Computed values

We ran optB88-vdW//rev-vdW-DF2 on the reaction Ti(N(CH3)2)2Cl2(g) + 2 SiCl4(g) + 4 H2(g) → TiSi2(s) + 2 CH3NCH2(g) + 10 HCl(g) (remark: this method missed its lab check, putting depositions too far uphill) and found that its electronic energy change of the reaction, ΔE is 11.18 eV, its thermodynamic driving force as ΔG of reaction at 200 °C, each gas at 1 bar is 7.28 eV, its thermodynamic driving force as ΔG of reaction at 300 °C, each gas at 1 bar is 6.53 eV and its thermodynamic driving force as ΔG of reaction at 400 °C, each gas at 1 bar is 5.79 eV. We ran r2SCAN+rVV10//rev-vdW-DF2 on the reaction Nb(CH3)3Cl2(g) + 3/2 Si2H6(g) → NbSi2(s) + SiCl2(g) + 3 H2(g) + 3 CH4(g) (remark: this method missed its lab check, putting depositions too far uphill) and found that its electronic energy change of the reaction, ΔE is -3.28 eV, its thermodynamic driving force as ΔG of reaction at 200 °C, each gas at 1 bar is -5.41 eV, its thermodynamic driving force as ΔG of reaction at 300 °C, each gas at 1 bar is -5.85 eV and its thermodynamic driving force as ΔG of reaction at 400 °C, each gas at 1 bar is -6.29 eV.